Simulation summary

Task: estimate the r2SCAN+rVV10 result for ordered Mg0.8Cd0.2Se [R3m].
Answer: volume 26.5 Å³/atom

Task: estimate the r2SCAN+rVV10 result for NiVTe2 [Pmna].
Answer: net moment 0.00 μB/atom

Q: What does PBEsol give for A15 Mo3Os [Pm-3n]?
A: The shear modulus is 131 GPa and the Young's modulus is 345 GPa.

Task: estimate the an optimally tuned hybrid (PBE-based, with a spin-orbit correction) result for Na2ZnSiO4 [Pc].
Answer: theoretical excess of the least direct gap over the band gap, by the optimally tuned hybrid 0.20 eV

Q: What does r²SCAN give for YCo2GaC [Cmcm]?
A: The shear modulus is 72 GPa and the Young's modulus is 185 GPa.

Task: estimate the r²SCAN result for the (10-10) surface of Mg2HfTa3N6 [P63/mcm].
Answer: surface energy 2.68 J/m2

Task: estimate the r²SCAN result for the (010) surface of CaZn [Cmcm].
Answer: surface energy 0.51 J/m2

Q: What does r²SCAN give for CuIn3Se5 [Fdd2]?
A: The density is 5.43 g/cm³, the energy above competing phases is -1 meV/atom and the cohesive energy is 3.28 eV/atom.

Q: What does r²SCAN give for La5Pb3 [P63/mcm]?
A: The shear modulus is 25 GPa and the Young's modulus is 63 GPa.

Q: What does r²SCAN give for Ca2BeP2 (011) [Cmc21] (remark: may be polar)?
A: The surface energy is 0.92 J/m2.

Task: estimate the r2SCAN+D4 result for rhombohedral Sb [R-3m].
Answer: net moment 0.00 μB/atom

Task: estimate the r²SCAN result for Sr3MoN4 [Pbca].
Answer: bulk modulus 68 GPa

Q: What does r²SCAN give for Cl at an interstitial site in Pt13B2 [P-1]?
A: The volume that one added Cl atom takes up is 11.2 Å³ and the change of the cell's net moment with one Cl atom added is 0.00 μB.

Task: estimate the r²SCAN result for MoZn5 (001) [Immm].
Answer: work function 4.44 eV

Task: estimate the r²SCAN result for a dilute Si dopant in Ti2PtN [Cmcm].
Answer: heat of solution of Si on N's site 2.51 eV, heat of solution of Si on N's site at saturation 3.71 eV and change of volume by one atom of Si on N's site 14.2 Å³

Task: estimate the r²SCAN result for Hf4NbC5 [I4/mmm].
Answer: shear modulus 205 GPa and Young's modulus 487 GPa